DFT results

r²SCAN+U gives NaNi2Al2Ge2SbO12 (space group P-1) an atomic volume of 12 Å3/atom.